DFT results

Si dangling bond (backed by two N and one O) with As in place of the Si near the interface of SiO2 on Si3N4, 0.7 angstroms inside the Si₃N₄ (amorphous) from interface 2 / TASK (remark: one site in one model; shallow levels aren't counted) / stable charge state at the VBM of amorphous Si₃N₄ 0.00 e / stable charge state at the CBM of amorphous Si₃N₄ -2 e